First-principles data

KLaTi2O6 (I-42m), (100) surface, 8.3 Å film by PBE => average nearest-neighbor distance ⟨dNN⟩ 2.015 Å, separation of the film's two opposite outermost atomic planes 7.611 Å, closest atom–atom distance 1.779 Å
Sc2TaNbO8 (P2) by PBE => mean atomic volume 11.9 A^3/atom
PdFeV₂ (P4/mmm, tetragonal), neutral antisite vanadium on the Fe sublattice, 32-atom cell, from the pure elements by PET-OMat-S (machine-learned potential) => E_form 0.50 eV
AlSc₂N₃ (I4/mmm, tetragonal) by MACE-MPA-0 (machine-learned potential) => mean atomic volume 10.7 A^3/atom
CuPt-ordered GaInSb₂(112̄0) surface, 6.8 Å film by PBE => calculated band-gap energy 0.18 eV [observed: bulk Ga0.5In0.5Sb (alloy, F-43m): band gap 0.43 eV]
Pd₂CaAs₂(100) surface (I4/mmm, tetragonal), 8.7 Å film by RPBE (remark: doubtful: it includes the strain energy of another functional's geometry) => surface formation energy 0.61 J/m^2
TaTiSi₄ (Amm2, orthorhombic), neutral Si vacancy (site 2 of 4), 30-atom cell, from the pure elements by PBEsol => E_form -0.21 eV
KNaAu2 (P4/mmm), (110) surface, 5.3 Å film by PBE => E_vac − EF 2.85 eV
BeLiBO₃(010) surface (P1̄, triclinic), 7.9 Å film by HSE06@PBE => calculated minimum vertical band gap 6.398 eV
InScN₂ (P2/m, monoclinic) by r2SCAN => hole effective mass (harmonic mean over directions) 0.620 m₀
WVN₂ (Pmm2, orthorhombic), Nb incorporated on the vanadium sublattice, 1 in 8 by r2SCAN => ΔE_sub 0.34 eV
Bi₂Sb₂SSe₅ (Pm, monoclinic) by PET-OMAD-S+D3(BJ) (machine-learned potential) => formation energy per atom -0.33 eV per atom